In3P2As [P3m1]
functional: PET-OMat-S (machine-learned potential)
E_f: -0.23 eV atom⁻¹

ZrHfO₄ [P2₁/c]
functional: r²SCAN
E_f: -3.72 eV atom⁻¹

3C-SiC [F-43m]
functional: r²SCAN
remark: doubtful: it includes the strain energy of another functional's geometry
E_f: -0.36 eV atom⁻¹
experiment: formation enthalpy = -65.3 kJ/mol (β, cubic, 298 K)

Cd₂I₃Cl [R-3m]
functional: PBEsol+D3(BJ)
remark: doubtful: it includes the strain energy of another functional's geometry
E_f: -0.97 eV atom⁻¹

BiNbC₂ [R3m]
functional: PBE+D3(BJ)
E_f: 0.77 eV atom⁻¹

tetragonal TlInSe2 [I4/mcm]
functional: GGA-PBEsol
E_f: -0.49 eV atom⁻¹

CaMnS₂ [I4₁/amd]
functional: r²SCAN
remark: doubtful: it includes the strain energy of another functional's geometry
E_f: -1.76 eV atom⁻¹

EuZn₂Ge₂ [P4/nmm]
functional: PBE+U
E_f: -0.39 eV atom⁻¹

GeO2 [Pna21]
functional: GGA-PBE
E_f: -1.62 eV atom⁻¹
experiment: GeO2 (phase not stated): formation enthalpy = -535 kJ/mol

TaNbAsP [Pc]
functional: GGA-PBE
E_f: -0.79 eV atom⁻¹

NbTiAl₁₀ [P312]
functional: PET-OMat-S (machine-learned potential)
E_f: -0.21 eV atom⁻¹

Ag₅CuSn₂ [Pmm2]
functional: r2SCAN+rVV10
remark: doubtful: it includes the strain energy of another functional's geometry
E_f: 0.06 eV atom⁻¹

Hg₄Zn₂Se₃Te₃ [Pm]
functional: PET-OMat-S (machine-learned potential)
E_f: -0.29 eV atom⁻¹

NiRu2 [I4/mmm]
functional: GGA-PBEsol
E_f: 0.13 eV atom⁻¹

TiSnSe₄ [P3m1]
functional: DFT-LDA
E_f: -0.70 eV atom⁻¹

AlB2-type CrB2 [P6/mmm]
functional: PET-OMat-S (machine-learned potential)
E_f: -0.34 eV atom⁻¹
experiment: formation enthalpy = -31 kcal/mol (C32, hexagonal)